amorphous mixed oxide of indium, gallium and zinc in the atomic proportions 3:1:2, O atom (bonded to 1 In, 1 Ga and 2 Zn; 3.49 Å from the defect) at interstitial H (charge -1; as a hydroxyl; nearest metals Ga at 2.4 Å, Ga at 2.5 Å, In at 2.6 Å, In at 2.7 Å and Zn at 3.2 Å) by HSE06 on r2SCAN geometries (remark: such values missed their lab check; a learned potential made the glass; it may ionize in a larger cell; metals trap two of the electrons, and in HSE06 such forms are almost never as stable as charge +1; the sign means little, as η is near 1) => ¹⁷O C_Q -3.69 MHz
amorphous In-Ga oxide (In:Ga = 1:1), O atom (bonded to 2 In and 1 Ga; 2.65 Å from the defect) at an O vacancy holding one H (charge +1; as H on metal; the missing O was bonded to 2 In and 2 Ga; nearest metals Ga at 1.6 Å, In at 2.2 Å, In at 2.3 Å, Ga at 2.6 Å and Ga at 3.6 Å) by LAK on r2SCAN geometries (remark: such values missed their lab check; a learned potential made the glass) => ¹⁷O C_Q 3.51 MHz
amorphous In-Ga-Zn oxide (In:Ga:Zn = 1:1:4), O atom (bonded to 1 In, 2 Ga and 1 Zn; to 1 In and 2 Ga without the defect; 2.63 Å from the defect) at interstitial H (charge +1; as a hydroxyl; nearest metals Zn at 2.4 Å, Ga at 2.4 Å, Zn at 2.6 Å, In at 2.7 Å and Ga at 2.8 Å) by DFT-r2SCAN (remark: such values missed their lab check; a learned potential made the glass; includes a lasting rearrangement of the glass) => ¹⁷O C_Q 4.01 MHz, EFG asymmetry parameter η 0.45
amorphous oxide of Ga and Zn in the atomic ratio 1:5, O atom (bonded to 1 Ga and 3 Zn; to 1 Ga and 2 Zn without the defect; 3.13 Å from the defect) at an O vacancy with one H 2.3 Å away (charge -1; as H on metal; the missing O was bonded to 2 Ga and 1 Zn; the metals nearest to the vacant site are Ga at 1.6 Å, Ga at 1.8 Å, Zn at 2.5 Å, Zn at 2.9 Å and Zn at 3.3 Å) by HSE06 on r2SCAN geometries (remark: such values missed their lab check; a learned potential made the glass; metals trap two of the electrons, and in HSE06 such forms are almost never as stable as charge +1) => ¹⁷O C_Q 4.05 MHz
amorphous In-Ga oxide (In:Ga = 1:5), O atom (bonded to 1 In and 2 Ga; 3.31 Å from the defect) at an O vacancy (charge 0; the missing O was bonded to 3 Ga; nearest metals Ga at 1.5 Å, Ga at 1.7 Å, Ga at 1.9 Å, Ga at 3.6 Å and Ga at 3.6 Å) by LAK on r2SCAN geometries (remark: such values missed their lab check; a learned potential made the glass) => ¹⁷O C_Q 5.45 MHz
amorphous Ga-Zn oxide (Ga:Zn = 1:1), O atom (of a hydroxyl; neighbours Zn at 1.91 Å (which has 4 O), Zn at 1.99 Å (3 O); H at 0.969 Å; 0.97 Å from the defect) at interstitial H (charge -1; as a hydroxyl; nearest metals Zn at 2.5 Å, Zn at 2.6 Å, Zn at 3.0 Å, Ga at 3.0 Å and Zn at 3.2 Å) by HSE06 on r2SCAN geometries (remark: such values missed their lab check; a learned potential made the glass; metals trap two of the electrons) => ¹⁷O C_Q -7.28 MHz, EFG asymmetry parameter η 0.54
amorphous mixed oxide of indium, gallium and zinc in the atomic proportions 2:1:2, O atom (bonded to 3 In and 1 Zn; 2.45 Å from the defect) at an O vacancy with one H 2.1 Å away (charge -1; as H on metal; the missing O was bonded to 3 In and 1 Zn; the metals nearest to the vacant site are Zn at 1.7 Å, In at 1.7 Å, In at 2.1 Å, In at 2.6 Å and Zn at 3.6 Å) by LAK on r2SCAN geometries (remark: such values missed their lab check; a learned potential made the glass; it may ionize in a larger cell; metals trap two of the electrons, and in HSE06 such forms are almost never as stable as charge +1) => ¹⁷O C_Q -2.08 MHz
amorphous oxide of Ga and Zn in the atomic ratio 1:2, O atom (bonded to 1 Ga and 3 Zn; 2.51 Å from the defect) at interstitial H (charge +1; as a hydroxyl; nearest metals Zn at 2.5 Å, Zn at 2.5 Å, Zn at 2.5 Å, Zn at 2.8 Å and Zn at 2.8 Å) by DFT-r2SCAN (remark: such values missed their lab check; a learned potential made the glass) => ¹⁷O C_Q -2.81 MHz, EFG asymmetry parameter η 0.59
amorphous In-Ga-Zn oxide (In:Ga:Zn = 1:4:1), O atom (bonded to 1 In, 1 Ga and 1 Zn; 2.66 Å from the defect) at an O vacancy (charge +2; the missing O was bonded to 2 Ga and 1 Zn; nearest metals Zn at 2.0 Å, Ga at 2.4 Å, Ga at 3.0 Å, Zn at 3.5 Å and In at 3.6 Å) by DFT-r2SCAN (remark: such values missed their lab check; a learned potential made the glass) => ¹⁷O C_Q 4.55 MHz, EFG asymmetry parameter η 0.83
amorphous mixed oxide of indium, gallium and zinc in the atomic proportions 1:3:6, O atom (bonded to 2 Ga and 1 Zn; 2.89 Å from the defect) at an O vacancy holding two H (charge 0; as two H on metals; the missing O was bonded to 2 Ga and 1 Zn; nearest metals Ga at 1.8 Å, Ga at 1.9 Å, Zn at 2.5 Å, Ga at 2.6 Å and Zn at 3.2 Å) by LAK on r2SCAN geometries (remark: such values missed their lab check; a learned potential made the glass) => ¹⁷O C_Q 4.85 MHz
a-InGaZnO4 obtained at a quenching rate of 3 K ps⁻¹, O atom (bonded to 1 In, 2 Ga and 1 Zn; 3.07 Å from the defect) at an O vacancy holding one H (charge -1; as H on metal; the missing O was bonded to 3 Ga; nearest metals Ga at 1.7 Å, Ga at 2.0 Å, Ga at 2.2 Å, Ga at 3.0 Å and Zn at 3.3 Å) by DFT-r2SCAN (remark: such values missed their lab check; a learned potential made the glass; metals trap two of the electrons, and in HSE06 such forms are almost never as stable as charge +1) => ¹⁷O C_Q -3.54 MHz, EFG asymmetry parameter η 0.53
amorphous In-Ga-Zn oxide (In:Ga:Zn = 3:2:1), O atom (bonded to 3 In and 1 Ga; 2.69 Å from the defect) at an O vacancy (charge 0; the missing O was bonded to 1 In, 2 Ga and 1 Zn; nearest metals In at 1.6 Å, Ga at 1.6 Å, Ga at 2.7 Å, Zn at 3.1 Å and Ga at 3.2 Å) by LAK on r2SCAN geometries (remark: such values missed their lab check; a learned potential made the glass; the structure isn't a minimum in HSE06) => ¹⁷O C_Q 1.54 MHz
amorphous oxide of In and Ga in the atomic ratio 3:1, O atom (bonded to 1 In and 2 Ga; 3.04 Å from the defect) at an O vacancy (charge +2; the missing O was bonded to 3 In and 1 Ga; nearest metals Ga at 2.0 Å, In at 2.3 Å, In at 2.7 Å, In at 2.8 Å and In at 3.1 Å) by HSE06 on r2SCAN geometries (remark: such values missed their lab check; a learned potential made the glass) => ¹⁷O C_Q 5.80 MHz
amorphous mixed oxide of indium, gallium and zinc in the atomic proportions 5:1:6, O atom (bonded to 2 In and 2 Zn; to 1 In and 3 Zn without the defect; 2.50 Å from the defect) at an O vacancy (charge +2; the missing O was bonded to 1 In and 2 Zn; nearest metals In at 2.2 Å, Zn at 2.7 Å, Zn at 2.8 Å, Zn at 2.8 Å and Zn at 3.0 Å) by DFT-r2SCAN (remark: such values missed their lab check; a learned potential made the glass; includes a lasting rearrangement of the glass) => ¹⁷O C_Q -2.96 MHz, EFG asymmetry parameter η 0.41
amorphous oxide of In and Zn in the atomic ratio 1:3, O atom (bonded to 4 Zn; 3.56 Å from the defect) at interstitial H (charge -1; as a hydroxyl; nearest metals Zn at 2.2 Å, Zn at 2.4 Å, Zn at 2.5 Å, Zn at 2.5 Å and Zn at 2.6 Å) by DFT-r2SCAN (remark: such values missed their lab check; a learned potential made the glass; it may ionize in a larger cell; metals trap two of the electrons, and in HSE06 such forms are almost never as stable as charge +1) => ¹⁷O C_Q 3.41 MHz, EFG asymmetry parameter η 0.44
amorphous In-Ga-Zn oxide (In:Ga:Zn = 3:1:1), O atom (bonded to 3 In at 2.08 to 2.13 Å) (the lower in coupling of 2 such), defect-free, quenched sample 8 by DFT-r2SCAN (remark: such values missed their lab check; a learned potential made the glass) => ¹⁷O C_Q 4.94 MHz, EFG asymmetry parameter η 0.78
amorphous mixed oxide of indium, gallium and zinc in the atomic proportions 2:1:3, O atom (bonded to 2 Ga and 1 Zn at 1.82 to 2.01 Å), melt-quench model no. 3, without defects by DFT-r2SCAN (remark: such values missed their lab check; a learned potential made the glass) => ¹⁷O C_Q 5.51 MHz, EFG asymmetry parameter η 0.39
amorphous mixed oxide of indium, gallium and zinc in the atomic proportions 10:1:1, O atom (bonded to 2 In and 2 Zn; 3.00 Å from the defect) at interstitial H (charge -1; as a hydroxyl; nearest metals In at 2.7 Å, In at 2.8 Å, Zn at 2.9 Å, In at 3.2 Å and In at 3.3 Å) by LAK on r2SCAN geometries (remark: such values missed their lab check; a learned potential made the glass; it may ionize in a larger cell; metals trap two of the electrons, and in HSE06 such forms are almost never as stable as charge +1) => ¹⁷O C_Q 1.63 MHz
amorphous oxide of In and Ga in the atomic ratio 2:1, O atom (bonded to 4 In at 2.12 to 2.33 Å), melt-quench model no. 8, without defects by DFT-r2SCAN (remark: such values missed their lab check; a learned potential made the glass) => ¹⁷O C_Q 1.91 MHz, EFG asymmetry parameter η 0.63
amorphous mixed oxide of indium, gallium and zinc in the atomic proportions 4:1:1, O atom (bonded to 4 In; 3.44 Å from the defect) at an O vacancy with one H 4.2 Å away (charge -1; as H on metal; the missing O was bonded to 1 In and 2 Ga; the metals nearest to the vacant site are Zn at 1.7 Å, In at 1.8 Å, In at 2.3 Å, In at 2.4 Å and Ga at 3.5 Å) by HSE06 on r2SCAN geometries (remark: such values missed their lab check; a learned potential made the glass; metals trap two of the electrons, and in HSE06 such forms are almost never as stable as charge +1) => ¹⁷O C_Q 0.81 MHz
amorphous In-Zn oxide (In:Zn = 1:2), O atom (bonded to 1 In and 3 Zn; 3.44 Å from the defect) at an O vacancy (charge +2; the missing O was bonded to 2 In and 2 Zn; nearest metals Zn at 2.3 Å, Zn at 2.3 Å, In at 2.7 Å, In at 3.0 Å and Zn at 3.0 Å) by LAK on r2SCAN geometries (remark: such values missed their lab check; a learned potential made the glass) => ¹⁷O C_Q -2.00 MHz
amorphous In-Ga-Zn oxide (In:Ga:Zn = 2:1:1), O atom (bonded to 2 In and 1 Ga; 2.61 Å from the defect) at an O vacancy with one H 2.6 Å away (charge -1; as H on metal; the missing O was bonded to 1 In, 1 Ga and 2 Zn; the metals nearest to the vacant site are Ga at 1.6 Å, In at 1.7 Å, Zn at 2.2 Å, Zn at 2.3 Å and Zn at 3.6 Å) by HSE06 on r2SCAN geometries (remark: such values missed their lab check; a learned potential made the glass; metals trap two of the electrons, and in HSE06 such forms are almost never as stable as charge +1) => ¹⁷O C_Q 2.92 MHz
non-crystalline In2O3, O atom (bonded to 4 In; 2.63 Å from the defect) at an O vacancy holding one H (charge -1; as H on metal; the missing O was bonded to 4 In; nearest metals In at 1.9 Å, In at 2.2 Å, In at 2.4 Å, In at 2.4 Å and In at 3.4 Å) by DFT-r2SCAN (remark: such values missed their lab check; a learned potential made the glass; it may ionize in a larger cell; metals trap two of the electrons, and in HSE06 such forms are almost never as stable as charge +1; includes a lasting rearrangement of the glass) => ¹⁷O C_Q -1.39 MHz, EFG asymmetry parameter η 0.30
amorphous mixed oxide of indium, gallium and zinc in the atomic proportions 1:1:2, O atom (bonded to 2 Ga and 1 Zn; 3.11 Å from the defect) at interstitial H (charge -1; as H on metal; nearest metals Zn at 1.6 Å, Ga at 1.7 Å, Ga at 3.5 Å, In at 3.5 Å and In at 3.6 Å) by DFT-r2SCAN (remark: such values missed their lab check; a learned potential made the glass; usually not the lowest form at this charge) => ¹⁷O C_Q 5.36 MHz, EFG asymmetry parameter η 0.20
amorphous oxide of Ga and Zn in the atomic ratio 5:1, O atom (bonded to 3 Ga and 1 Zn at 1.83 to 2.13 Å), melt-quench model no. 6, without defects by DFT-r2SCAN (remark: such values missed their lab check; a learned potential made the glass) => ¹⁷O C_Q -2.22 MHz, EFG asymmetry parameter η 0.64
amorphous oxide of In and Ga in the atomic ratio 1:2, O atom (bonded to 4 Ga; 3.39 Å from the defect) at an O vacancy (charge 0; the missing O was bonded to 2 In and 1 Ga; nearest metals Ga at 1.6 Å, In at 1.7 Å, In at 2.7 Å, In at 2.9 Å and Ga at 3.4 Å) by DFT-r2SCAN (remark: such values missed their lab check; a learned potential made the glass) => ¹⁷O C_Q 2.26 MHz, EFG asymmetry parameter η 0.79
non-crystalline Ga2O3, O atom (bonded to 4 Ga; to 3 Ga without the defect; 3.95 Å from the defect) at interstitial H (charge +1; as a hydroxyl; nearest metals Ga at 2.3 Å, Ga at 2.4 Å, Ga at 2.4 Å, Ga at 2.5 Å and Ga at 2.9 Å) by HSE06 on r2SCAN geometries (remark: such values missed their lab check; a learned potential made the glass) => ¹⁷O C_Q 1.95 MHz
amorphous mixed oxide of indium, gallium and zinc in the atomic proportions 2:3:1, O atom (bonded to 1 In and 2 Ga; 3.32 Å from the defect) at an O vacancy with one H 5.5 Å away (charge +1; as H on metal; the missing O was bonded to 1 In and 2 Ga; the metals nearest to the vacant site are Ga at 1.8 Å, Ga at 2.1 Å, In at 2.3 Å, Ga at 2.8 Å and Ga at 3.3 Å) by HSE06 on r2SCAN geometries (remark: such values missed their lab check; a learned potential made the glass) => ¹⁷O C_Q 4.90 MHz
amorphous mixed oxide of indium, gallium and zinc in the atomic proportions 1:3:2, O atom (bonded to 3 Ga; 2.74 Å from the defect) at interstitial H (charge -1; as a hydroxyl; nearest metals Ga at 2.4 Å, Ga at 2.7 Å, Ga at 2.7 Å, Zn at 2.7 Å and Zn at 2.7 Å) by LAK on r2SCAN geometries (remark: such values missed their lab check; a learned potential made the glass; metals trap two of the electrons, and in HSE06 such forms are almost never as stable as charge +1; includes a lasting rearrangement of the glass) => ¹⁷O C_Q 6.09 MHz
amorphous oxide of Ga and Zn in the atomic ratio 2:1, O atom (bonded to 2 Ga and 1 Zn at 1.84 to 2.07 Å), melt-quench model no. 8, without defects by DFT-r2SCAN (remark: such values missed their lab check; a learned potential made the glass; the sign means little, as η is near 1) => ¹⁷O C_Q -4.91 MHz, EFG asymmetry parameter η 0.91
amorphous oxide of In and Zn in the atomic ratio 5:1, O atom (bonded to 3 In at 2.06 to 2.18 Å), melt-quench model no. 3, without defects by DFT-r2SCAN (remark: such values missed their lab check; a learned potential made the glass) => ¹⁷O C_Q 5.23 MHz, EFG asymmetry parameter η 0.41
amorphous In-Ga-Zn oxide (In:Ga:Zn = 1:2:1), O atom (bonded to 1 In, 1 Ga and 2 Zn; 3.35 Å from the defect) at interstitial H (charge +1; as a hydroxyl; nearest metals Ga at 2.5 Å, In at 2.7 Å, In at 3.0 Å, Zn at 3.0 Å and Ga at 3.1 Å) by DFT-r2SCAN (remark: such values missed their lab check; a learned potential made the glass) => ¹⁷O C_Q -0.90 MHz, EFG asymmetry parameter η 0.21